First-principles data

LuY₄LaO₉ in Cm, #8, S-on-O substitution (S_O) (next to 2 La and 3 Y), site fraction 1/27
functional: HSE06
computed widest gap near the Fermi level: 5.034 eV
computed gap between filled and empty levels: 5.034 eV

Ga₅Rh₂ (001) in C2/c, #15, d_slab = 7.1 Å
functional: PBEsol
density of states within about 0.2 eV of the Fermi level: 0.351 states/eV per atom

Al₈HfSc₃ in P3m1, #156, neutral C interstitial defect (Cᵢ), cell size N_atoms = 36
functional: HSE12s
density of states within about 0.4 eV of the Fermi level: 0.378 states/eV per atom

InAl₂Ga₃Sb₃As₃ in P1, #1
functional: PBEsol
energy of mixing from GaInSbAs and GaAlSbAs in the Pmm2 structure: 1.011 meV/atom